First-principles data

KrH2 (P42/mnm) by rVV10 => mean atomic volume 25.0 Å3/atom
LaAlF6 (Fm-3m) by SevenNet-l3i5 (machine-learned potential) => mean atomic volume 18.1 Å3/atom
Mg₂SeS (P3m1, trigonal), superlattice with 2/2 periodicity by DFT (r2SCAN) => mean atomic volume 24.3 Å3/atom
Sc3In3GaN7 (R3m) by DFT (PBEsol) => mean atomic volume 11.5 Å3/atom